Calculated properties

Task: estimate the r2SCAN result for NaPt3O4 (Pm-3n).
Answer: formation energy -0.91 eV/atom